DFT results

Within r2SCAN+rVV10, Np₃CeCs₄Se₈ (space group #166) is found to have an enthalpy of formation of -1.9 eV atom⁻¹.
PdSbSe₃ (space group #11) was studied in r2SCAN+rVV10, where its worst-axis ρ0λ equals 27.1 ×10⁻¹⁶ Ω m².